Hf1 O6 Pb2 Sn1 [P4/mmm, #123] | LAK (remark: doubtful: it includes the strain energy of another functional's geometry) | E$_{form}$: -2.34 eV atom⁻¹
Al2 C4 Nb3 Ti3 [P$\bar{3}$m1, #164] | RPBE (remark: doubtful: it includes the strain energy of another functional's geometry) | E$_{form}$: -0.73 eV atom⁻¹
Ca2AlTaO6 [P4/mmm] | PBEsol | E$_{form}$: -3.11 eV atom⁻¹
Ge1 Hf1 S8 Zr2 [P$\bar{4}$2m, #111] | PBE | E$_{form}$: -1.09 eV atom⁻¹
diaspore (AlHO$_{2}$) [Pnma, #62] | PBE | E$_{form}$: -2.30 eV atom⁻¹ [expt.: formation enthalpy = -2000 kJ/mol for Al2O3(H2O) (diaspore, 298 K)]
oxygen-deficient perovskite Ca2Mn2O5 [Pbam] | PBE+U | E$_{form}$: -2.59 eV atom⁻¹
cubic tin dioxide [Pa$\bar{3}$, #205] | PBE | E$_{form}$: -1.54 eV atom⁻¹ [expt.: SnO2 (P42/mnm): formation enthalpy = -138.1 kcal/mol (291 K)]
Hg1 Se1 Te1 Zn1 [P3m1, #156] | WC | E$_{form}$: -0.29 eV atom⁻¹
Al5 Ga1 N6 [P4/mmm, #123] | LDA | E$_{form}$: -1.42 eV atom⁻¹
Re1 S2 Se2 Ti1 [P$\bar{6}$m2, #187] | LDA | E$_{form}$: -0.74 eV atom⁻¹
octalithium stannate [R$\bar{3}$, #148] | PBEsol | E$_{form}$: -1.95 eV atom⁻¹
Ag1 In1 O6 V2 [P4/mmm, #123] | PBEsol | E$_{form}$: -1.71 eV atom⁻¹
WMoS4 [P-6m2] | SevenNet-l3i5 (machine-learned potential) (remark: doubtful: it includes the strain energy of another functional's geometry) | E$_{form}$: -0.85 eV atom⁻¹
cubic cesium germanium iodide [Pm$\bar{3}$m, #221] | PBE+D3 | E$_{form}$: -1.15 eV atom⁻¹
Al12 Nb1 Ta1 W2 [Pmmm, #47] | PET-OMat-S (machine-learned potential) | E$_{form}$: -0.26 eV atom⁻¹
Cu2 La1 Rh2 Sm1 [Imm2, #44] | PBEsol | E$_{form}$: -0.45 eV atom⁻¹
C15 ScAl$_{2}$ [Fd$\bar{3}$m, #227] | vdW-DF-cx | E$_{form}$: -0.50 eV atom⁻¹ [expt.: formation enthalpy = -141.6 kJ/mol (reaction calorimetry)]
Br1 Cd2 Cl3 [P3m1, #156] | PBE+D4 | E$_{form}$: -1.17 eV atom⁻¹
Bi1 Cr9 Ga2 [Pmmm, #47] | PBE | E$_{form}$: 0.21 eV atom⁻¹
InAgO [Cmme] | r2SCAN (remark: doubtful: it includes the strain energy of another functional's geometry) | E$_{form}$: -0.35 eV atom⁻¹
Hf1 S3 Se1 Zr1 [P3m1, #156] | PBE+D3(BJ) | E$_{form}$: -1.60 eV atom⁻¹
Sn1 Te6 Ti1 W1 [Cm, #8] | PET-OMat-S (machine-learned potential) | E$_{form}$: -0.25 eV atom⁻¹
Ge6 Pb1 Si5 [Pmm2, #25] | PBEsol | E$_{form}$: 0.09 eV atom⁻¹
In4V2O7 [P-3m1] | PBE+U | E$_{form}$: -1.78 eV atom⁻¹